PBE+D3(BJ) predicts that B2NP (Amm2) (uniaxially strained by -3% along [100]) has a longest distance from P to its first shell of neighbours of 2.019 Å and a mean transverse strain of 0.478 %.